{"compound": "near-interface Si dangling bond with three O back-bonds at SiO2/Si-strained Si0.75Ge0.25(001)", "system": "3.6 Å into the amorphous SiO2 from interface 2, total charge 0, reaction: Si-H + H2O → Si-OH + H2", "method": "DFT (r2SCAN)", "remark": "one path at one site in one model; not checked against measurements", "energy of the initial state relative to the neutral passivated site alone and H2O in the gas [eV]": -0.29, "energy of the transition state relative to the neutral passivated site alone and H2O in the gas [eV]": 1.22}
{"compound": "wurtzite AlN alloyed with Mg and Zr at 25% and 25% of the cation sites, respectively", "system": "σ = 0, single SQS configuration, Al24Mg12Zr12N48", "method": "r²SCAN+rVV10", "remark": "this method missed its lab check", "electromechanical coupling kt² [%]": 30.7}
{"compound": "atomic O adsorbed on Rh(211) precovered with 1.7 hfac per nm²", "system": "1.78 nm² cell, hfac: hexafluoroacetylacetonate", "method": "rev-vdW-DF2", "remark": "this method missed its lab check on clean surfaces; the search may have missed a lower arrangement of the layer; the clean surface's cell may differ in width", "change in adsorption energy from the clean surface (positive if weaker) [eV]": 0.03}
{"compound": "amorphous Al2O3 with 7.2 OH per nm²", "system": "reaction OH* + BuNH2 → C4H10N* + H2O (BuNH2 = butylamine), 1.11 nm² cell", "method": "HSE06-D3(BJ)//r²SCAN+rVV10", "remark": "r2SCAN+rVV10 missed its lab check on barriers; one patch of a glass that a learned potential made; the slab has a lower form", "activation barrier (from the adsorbed state) [eV]": 1.69, "transition-state energy (relative to the separated reactants) [eV]": 0.00}
{"compound": "MoP", "space_group": "P-6m2", "system": "free-standing 3.02 nm thick (0001) film, 19 atomic layers, both faces Mo-terminated, 300 K, current along [1-100]", "method": "DFT (r2SCAN)", "remark": "not checked against measurements", "ballistic conductance per width (Fermi level shifted by -0.2 eV) [G₀/nm]": 22.3, "ballistic conductance per width (Fermi level shifted by -0.1 eV) [G₀/nm]": 23.4, "ballistic conductance per width (Fermi level shifted by +0.1 eV) [G₀/nm]": 20.3, "ballistic conductance per width (Fermi level shifted by +0.2 eV) [G₀/nm]": 20.0}
{"compound": "the gas-phase dissociative electron attachment e⁻ + CF3SF5 → SF5CF2⁻ (as loosely held pieces) + F", "system": "parent molecule: trifluoromethylsulfur pentafluoride", "method": "r²SCAN-D4//ωB97X-D3(BJ)", "remark": "not checked against measurements", "thermochemical threshold energy at 0 K [eV]": 2.30}
{"compound": "polar dissociation of an isolated SiH2(AsH3) molecule to SiH(AsH3)⁺ and H⁻ by electron impact", "method": "PBE0-D3(BJ)//ωB97X-D3(BJ)", "remark": "not checked against measurements", "thermochemical threshold energy at 0 K [eV]": 9.48}
{"compound": "a free-standing (211) film of 4 cation layers cut from antipolar orthorhombic (Pbca) HfO2", "system": "indexed on a 10.0 × 5.2 × 5.0 Å cell, bare", "method": "r²SCAN+rVV10", "remark": "the same calculation in HSE06 missed its lab check; the k-mesh can miss a band edge", "ionisation energy (from the bulk band edge, mean of both faces) [eV]": 7.60}
{"compound": "reaction Ni(CO)4* → Ni(CO)3* + CO* on Al/Ni-terminated NiAl(110) precovered with 6.4 CO per nm²", "system": "slab area 0.94 × 10⁻¹⁴ cm² per cell", "method": "harmonic transition-state theory on RPBE//rev-vdW-DF2", "remark": "may be too fast, as any rise to the separated fragments isn't counted; the reactant is unbound in this method, so this means little", "log10 of the forward rate constant in s⁻¹ (200 °C)": -8.2, "log10 of the forward rate constant in s⁻¹ (300 °C)": -4.9, "log10 of the forward rate constant in s⁻¹ (400 °C)": -2.6}
{"compound": "rutile-phase TiO2 containing 2 Al in place of Ti and 1 vacant O site per 8 formula units", "system": "epitaxial (101) film at a biaxial strain of -2%, most stable of the arrangements tested, P1 structure", "method": "DD-PBE0 on r²SCAN+rVV10 geometries", "remark": "not checked against measurements", "calculated band gap [eV]": 3.8}
{"compound": "cubic barium difluoride", "space_group": "Fm-3m", "system": "(110) cleavage, CaF2 prototype, layer spacing at the cut 2.19 Å, each side ending in a mixed Ba/F plane", "method": "DFT (r2SCAN)", "rigid separation energy (at a rigid opening of 1.05 Å) [J/m²]": 0.639, "rigid separation energy (at a rigid opening of 1.4 Å) [J/m²]": 0.810, "rigid separation energy (at a rigid opening of 1.9 Å) [J/m²]": 0.964, "rigid separation energy (at a rigid opening of 2.6 Å) [J/m²]": 1.071, "rigid separation energy (at a rigid opening of 3.6 Å) [J/m²]": 1.127, "rigid separation energy (rigidly separated, far apart) [J/m²]": 1.152}
{"compound": "amorphous Ga-Zn oxide (Ga:Zn = 5:1)", "system": "O atom (bonded to 2 Ga and 1 Zn; 2.85 Å from the defect) at interstitial H (charge -1; as a hydroxyl; nearest metals Ga at 2.6 Å, Zn at 2.7 Å, Ga at 3.1 Å, Ga at 3.2 Å and Ga at 3.3 Å)", "method": "DFT (r2SCAN)", "remark": "such values missed their lab check; a learned potential made the glass; metals trap two of the electrons, and in HSE06 such forms are almost never as stable as charge +1; includes a lasting rearrangement of the glass", "quadrupole coupling C_Q of ¹⁷O [MHz]": 6.62, "field-gradient asymmetry η": 0.35}
{"compound": "tetragonal B2 C1 Rh2 Y1", "space_group": "I4/mmm", "system": "r2SCAN-optimized geometry", "method": "r²SCAN with spin–orbit coupling + Boltzmann transport with a constant mean free path", "remark": "not checked against measurements", "transverse orbital magnetoresistance Δρ/ρ (averaged over three axes, with field times mean free path at 100 T nm) [%]": 0.76, "transverse orbital magnetoresistance Δρ/ρ (averaged over three axes, with field times mean free path at 1000 T nm) [%]": 21, "longitudinal orbital magnetoresistance Δρ/ρ (averaged over three axes, with field times mean free path at 100 T nm) [%]": 0.24, "longitudinal orbital magnetoresistance Δρ/ρ (averaged over three axes, with field times mean free path at 1000 T nm) [%]": 8.5}
{"compound": "an O vacancy with added 2 H near the interface of amorphous HfO2 on amorphous In2O3", "system": "5.4 Å into the amorphous HfO2 from interface 1", "method": "DFT (r2SCAN)", "remark": "one site in one model; not checked against measurements", "binding energy (positive if bound) relative to 2 free H atoms (charge 0 before and after) [eV]": 5.99}
{"compound": "rearranged form of amorphous SiO2 with F", "system": "one impact of a neutral 15 eV Ar atom, incident along the normal, aimed at a point 0.1 Å from the middle of the widest gap between the top atoms, on a line that passes 1.84 Å from F 0.5 Å below the top and 1.56 Å from O 1.2 Å below the top, slab at 0 K, depths below the host's highest atom, negative above it", "method": "r²SCAN molecular dynamics", "remark": "the total energy wasn't well conserved; one trajectory, not a mean; a learned potential made the glass", "kinetic energy of the projectile (at 522.5 fs) [eV]": 0.42}
{"compound": "Ge-O bond breaking by HCl(aq) in a cluster model of germanium (GeH(GeH3)2-OH)", "system": "1 M pre-complexed etchant, +3 explicit H2O, associative route", "method": "ωB97M-V/SMD//B3LYP-D4", "remark": "this method missed its lab check; no saddle was found, so a constrained structure stands in for it", "Gibbs energy of the second transition state relative to the separated reactants (Ge-O breaks, 25 °C) [kJ/mol]": -11.6}
{"compound": "Si(100) slab with Cl surface coverage of 10.2 atoms per square nanometre, built from the bare p(2×2) surface with buckled dimers", "system": "periodic surface cell, 1.18 nm² in area", "method": "r²SCAN+rVV10", "remark": "a rebuilt layer, which a real surface needn't reach; this method missed its lab check on level shifts", "shift of the vacuum level from the unmodified surface (against the potential deep in the slab) [eV]": 0.72}
{"compound": "gas-phase reaction Mo(PhEt)(CO)3 → Mo(PhEt)(CO)2 + CO", "system": "PhEt: ethylbenzene", "method": "a collision-limit estimate on r²SCAN-D4//PBE0-D3(BJ)", "remark": "not checked against measurements", "log10 of an upper bound on the high-pressure rate constant in s⁻¹ (200 °C)": -8.7, "log10 of an upper bound on the high-pressure rate constant in s⁻¹ (300 °C)": -4.0, "log10 of an upper bound on the high-pressure rate constant in s⁻¹ (400 °C)": -0.8}
{"compound": "NH2 on Ir(111) in the presence of preadsorbed EtCp (1.9 ligands/nm²)", "system": "slab area 1.61 × 10⁻¹⁴ cm² per cell", "method": "RPBE//rev-vdW-DF2", "remark": "the same calculation in rev-vdW-DF2 missed its lab check on clean surfaces", "formation energy (against NH3(g) and H2(g)) [eV]": 0.61}
{"compound": "an isolated pair of neutral Na and Zr atoms", "system": "lowest electronic state found, spin-unrestricted", "method": "scalar-relativistic r²SCAN", "expectation value of S² (1.1 Å apart)": 0.79, "expectation value of S² (1.2 Å apart)": 3.92, "expectation value of S² (1.3 Å apart)": 3.92, "expectation value of S² (1.4 Å apart)": 3.84, "expectation value of S² (1.5 Å apart)": 3.84, "expectation value of S² (1.6 Å apart)": 3.84}
{"compound": "Si-O bond breaking by HF2⁻(aq) in SiO2 modeled as a SiF3-OSi(OH)2F cluster", "system": "microsolvated by 3 extra waters, 1 mol/L etchant, associative route", "method": "ωB97M-V/C-PCM//B3LYP-D4", "remark": "this method missed its lab check; the change with temperature is unreliable", "log10 of the Eyring rate per bond in s⁻¹ (80 °C, 1 mol/L of etchant)": 9.1}
{"compound": "amorphous In-Ga-O with In:Ga = 1:2", "system": "O atom (neighbours Ga at 1.81 Å (which has 4 O), In at 1.98 Å (4 O); 2.3 Å from the defect) at an O vacancy (charge +1; the missing O was bonded to 2 In and 1 Ga; nearest metals Ga at 1.9 Å, In at 2.1 Å, In at 2.7 Å, Ga at 3.5 Å and Ga at 3.5 Å)", "method": "LAK on r²SCAN geometries", "remark": "a learned potential made the glass; this form is never the stable one in HSE06", "net s spin on the atom (in its PAW sphere) [electrons]": 0.004, "net p spin on the atom (in its PAW sphere) [electrons]": 0.044}
{"compound": "reaction Al(CH3CH(CH2)CH3)* → Al* + CH3CH(CH2)CH3* on Al/Ir-terminated IrAl(110)", "method": "optB88-vdW//rev-vdW-DF2", "remark": "this method puts whole depositions too far uphill", "reaction energy (each species adsorbed separately) [eV]": 0.77}
{"compound": "aqueous oxidation of the Si-Si bond of SiH(GeH3)2-SiH3 (a cluster model of SiGe) by HO2⁻", "system": "+3 explicit H₂O, c(etchant) = 1 mol/L, stepwise oxidation, alternative to the most favorable path found", "method": "r²SCAN-D4/SMD//B3LYP-D4", "remark": "this method missed its lab check", "Gibbs energy barrier at 25 °C (largest rise from the reactants or any minimum reached first) [kJ/mol]": 33.6}